Calculated properties

Task: estimate the GGA-PBE result for a thin (111)-oriented layer of Li2Te (about 11 Å thick, with Na for the outermost Li).
Answer: mean distance to the closest neighbouring atom 2.849 angstrom, thickness excluding van der Waals radii 10.02 angstrom and distance from a substituent to the closest unsubstituted atom of the slab 2.936 angstrom

Task: estimate the GGA-PBE result for a thin (010)-oriented layer of AlGa2NP2 (about 7 Å thick (on the ordered crystal's own axes), with As for the outermost P).
Answer: mean distance to the closest neighbouring atom 2.059 angstrom, thickness excluding van der Waals radii 6.560 angstrom and distance from a substituent to the closest unsubstituted atom of the slab 2.416 angstrom

Task: estimate the GGA-PBEsol result for the (100) surface of ZrTiO4 (space group I-4m2) (3.9 Å film).
Answer: mean distance to the closest neighbouring atom 1.894 angstrom, distance between the top and bottom atomic planes of the slab 3.202 angstrom and minimum nearest-neighbour distance 1.779 angstrom

Task: estimate the GGA-PBEsol result for Te11Se (001) (space group #5) (5.9 Å film).
Answer: mean distance to the closest neighbouring atom 2.920 angstrom, distance between the top and bottom atomic planes of the slab 3.462 angstrom and minimum nearest-neighbour distance 2.854 angstrom

Task: estimate the GGA-PBEsol result for CrB (001) (space group #63) (8.7 Å film).
Answer: mean distance to the closest neighbouring atom 1.936 angstrom, distance between the top and bottom atomic planes of the slab 7.250 angstrom and minimum nearest-neighbour distance 1.743 angstrom

Q: What does GGA-PBEsol give for the (11-20) surface of MoP (space group P63/mmc) (8.0 Å film)?
A: The mean distance to the closest neighbouring atom is 2.371 angstrom, the distance between the top and bottom atomic planes of the slab is 6.641 angstrom and the minimum nearest-neighbour distance is 2.295 angstrom.

Q: What does r²SCAN give for ordered Ge0.5Si0.5O2 (001) (space group #5) (12.7 Å film)?
A: The mean distance to the closest neighbouring atom is 1.638 angstrom, the distance between the top and bottom atomic planes of the slab is 12.04 angstrom and the minimum nearest-neighbour distance is 1.610 angstrom.

Task: estimate the GGA-PBEsol result for FeLiP (100) (space group #129) (3.7 Å film) (remark: doubtful).
Answer: mean distance to the closest neighbouring atom 2.265 angstrom, distance between the top and bottom atomic planes of the slab 1.941 angstrom and minimum nearest-neighbour distance 2.126 angstrom

Q: What does GGA-PBE give for InAlSc4N6 (010) (space group #65) (13.4 Å film)?
A: The mean distance to the closest neighbouring atom is 2.146 angstrom, the distance between the top and bottom atomic planes of the slab is 11.49 angstrom and the minimum nearest-neighbour distance is 2.003 angstrom.

Task: estimate the GGA-PBEsol result for AlN (110) (space group #225) (22.9 Å film).
Answer: mean distance to the closest neighbouring atom 1.994 angstrom, distance between the top and bottom atomic planes of the slab 21.39 angstrom and minimum nearest-neighbour distance 1.928 angstrom

Task: estimate the GGA-PBEsol result for the (100) surface of MnP-type NiSi (space group Pnma) (5.1 Å film).
Answer: mean distance to the closest neighbouring atom 2.263 angstrom, distance between the top and bottom atomic planes of the slab 4.160 angstrom and minimum nearest-neighbour distance 2.248 angstrom

Task: estimate the GGA-PBEsol result for orthorhombic NiGe (010) (space group #62) (6.9 Å film).
Answer: mean distance to the closest neighbouring atom 2.316 angstrom, distance between the top and bottom atomic planes of the slab 5.158 angstrom and minimum nearest-neighbour distance 2.302 angstrom

Q: What does GGA-PBE give for the (10-10) surface of LiMg2 (space group R32) (7.9 Å film)?
A: The mean distance to the closest neighbouring atom is 3.049 angstrom, the distance between the top and bottom atomic planes of the slab is 6.523 angstrom and the minimum nearest-neighbour distance is 2.999 angstrom.

Task: estimate the GGA-PBE result for delta-WN (11-20) (space group #187) (5.7 Å film).
Answer: mean distance to the closest neighbouring atom 2.106 angstrom, distance between the top and bottom atomic planes of the slab 4.136 angstrom and minimum nearest-neighbour distance 2.087 angstrom

Task: estimate the DFT-LDA result for TiHfSr2O6 (100) (space group #87) (5.5 Å film).
Answer: mean distance to the closest neighbouring atom 1.989 angstrom, distance between the top and bottom atomic planes of the slab 4.700 angstrom and minimum nearest-neighbour distance 1.753 angstrom

Q: What does GGA-PBEsol give for PdPtSi (10-10) (space group #189) (11.1 Å film)?
A: The mean distance to the closest neighbouring atom is 2.410 angstrom, the distance between the top and bottom atomic planes of the slab is 9.587 angstrom and the minimum nearest-neighbour distance is 2.332 angstrom.

Task: estimate the GGA-PBE result for B2 FeCo (110) (6.0 Å film).
Answer: mean distance to the closest neighbouring atom 2.426 angstrom, distance between the top and bottom atomic planes of the slab 4.039 angstrom and minimum nearest-neighbour distance 2.388 angstrom

Task: estimate the GGA-PBEsol result for orthorhombic MgGeN2 (100) (space group #33) (5.5 Å film).
Answer: mean distance to the closest neighbouring atom 1.825 angstrom, distance between the top and bottom atomic planes of the slab 3.760 angstrom and minimum nearest-neighbour distance 1.764 angstrom

Q: What does GGA-PBEsol give for Ni4LuP2 (001) (space group #136) (7.1 Å film)?
A: The mean distance to the closest neighbouring atom is 2.284 angstrom, the distance between the top and bottom atomic planes of the slab is 5.434 angstrom and the minimum nearest-neighbour distance is 2.180 angstrom.

Task: estimate the GGA-PBEsol result for In2BAlN4 (100) (space group #82) (6.8 Å film).
Answer: mean distance to the closest neighbouring atom 1.675 angstrom, distance between the top and bottom atomic planes of the slab 5.933 angstrom and minimum nearest-neighbour distance 1.355 angstrom

Q: What does GGA-PBEsol give for the (11-20) surface of TiMoAlC (space group P-3m1) (4.5 Å film)?
A: The mean distance to the closest neighbouring atom is 2.196 angstrom, the distance between the top and bottom atomic planes of the slab is 3.306 angstrom and the minimum nearest-neighbour distance is 1.997 angstrom.

Q: What does GGA-PBEsol give for NiCoFe (100) (space group #107) (3.7 Å film)?
A: The mean distance to the closest neighbouring atom is 2.320 angstrom, the distance between the top and bottom atomic planes of the slab is 2.357 angstrom and the minimum nearest-neighbour distance is 2.198 angstrom.

Q: What does rev-vdW-DF2 give for a sheet of FeNiCl4 (space group C2/m) (1 layer)?
A: The mean distance to the closest neighbouring atom is 2.407 angstrom, the thickness excluding van der Waals radii is 2.752 angstrom, the lattice constant a is 3.466 angstrom and the unit-cell parameter b is 6.041 angstrom.

Q: What does GGA-PBE give for Al3Ga2P2As3 (100) (space group #44) (8.0 Å film)?
A: The mean distance to the closest neighbouring atom is 2.390 angstrom, the distance between the top and bottom atomic planes of the slab is 6.599 angstrom and the minimum nearest-neighbour distance is 2.342 angstrom.